Q: What does r2SCAN meta-GGA give for the cerium beryllium silicide CeBeSi₂ (Cmcm, orthorhombic)?
A: The volume is 17.1 Å³ per atom.

Q: What does r2SCAN meta-GGA give for NbFe intermetallic (Pm3̄m, cubic) (ISPIN = 1)?
A: The volume is 14.0 Å³ per atom.

Task: estimate the G0W0 with the Bethe-Salpeter equation (from r2SCAN) result for lithium tungsten oxide (Fd3̄m, cubic).
Answer: calculated optical gap by G0W0 and the Bethe-Salpeter equation 5.47 eV, energy of the lowest direct exciton by G0W0 and the Bethe-Salpeter equation 5.47 eV and calculated binding energy of the exciton that the optical gap counts 2.12 eV
Measurements on Li2WO4 (R-3) find an optical gap of 3.5 eV (indirect allowed Tauc fit, UV-Vis Kubelka-Munk Tauc plot).

Task: estimate the r2SCAN+rVV10 result for Ba₂AuBi intermetallic (I4/mmm, tetragonal).
Answer: volume 35.7 Å³ per atom

Task: estimate the r2SCAN meta-GGA result for Na5Cu3O6 (C2).
Answer: energy of formation -1.18 eV per atom

Task: estimate the DFT (PBE) result for yttrium nickel borocarbide (I4/mmm, tetragonal).
Answer: density 6.09 g/cm³, energy above competing phases -31 meV/atom, cohesive energy 6.20 eV/atom and states at Fermi level 0.57 per eV per atom

Q: What does r2SCAN+U give for the potassium cobalt fluoride KCoF₄ (Pnma, orthorhombic)?
A: The mass that the first step gives off as F2 is 10.9 %.

Task: estimate the r2SCAN+rVV10 result for BaSn2O2(OH)2 (P21/m).
Answer: bulk modulus 33 GPa

Task: estimate the HSE06 hybrid DFT result for the potassium lanthanum antimonide K₆LaSb₃ (Cmc2₁, orthorhombic).
Answer: calculated band gap 1.68 eV

Task: estimate the r2SCAN meta-GGA result for beta-AuTi₃.
Answer: density 8.61 g/cm³, energy above competing phases -112 meV/atom, cohesive energy 4.76 eV/atom and states at Fermi level 0.85 per eV per atom

Q: What does r2SCAN+rVV10 give for the palladium gallium sulfide PdGa₂S₄ (Imma, orthorhombic)?
A: The volume is 18.7 Å³ per atom.

Q: What does r2SCAN meta-GGA give for the scandium cobalt beryllium boride ScCo₃BeB (P6/mmm, hexagonal)?
A: The bulk modulus is 162 GPa.

Q: What does r2SCAN meta-GGA give for Li2BrCl3 (R-3m)?
A: The net moment is 0.00 μB per atom.

Q: What does HSE06 hybrid DFT give for the magnesium zirconium bromide Mg₂ZrBr₆ (P3m1, trigonal)?
A: The calculated least direct gap is 1.76 eV.

Q: What does HSE06 hybrid DFT give for PbBiS2F (P4/nmm)?
A: The calculated band gap is 1.46 eV.

Task: estimate the HSE06 hybrid DFT result for the lithium lead lutetium fluoride LiPbLuF₆ (P6̄, hexagonal).
Answer: calculated least direct gap 5.58 eV, density 7.16 g/cm³ and energy above competing phases 86 meV/atom